First-principles data

Within r2SCAN+rVV10, ZnCdSi2P4 (I-4) is found to have a total magnetic moment per atom of 0.0 μB per atom.
Within Boltzmann transport at a constant relaxation time (r2SCAN's bands fitted to HSE06's, with spin-orbit coupling), ScCsSe2 (R-3m) (temperature: 600, bands: hse06, doping: 21) is found to have an n-type Seebeck coefficient S (CRTA, n = 10²¹ cm⁻³, T = 600 K) of -81 μV/K, an inertial (conductivity) effective mass at 10²¹ electrons/cm³ and 600 K of 0.64 m₀, a Fermi surface complexity factor at an electron concentration of 10²¹ cm⁻³ and 600 K of 3.2, a power factor S²σ at optimal electron doping at 600 K for a relaxation time of 10 fs of 32.5 μW/(cm K²), an n-type PF_max (best axis, 600 K, τ = 10 fs) of 38.0 μW/(cm K²) and a best-to-worst-axis S²σ ratio at 600 K, at the electron concentration that maximises the best-axis S²σ of 1.8.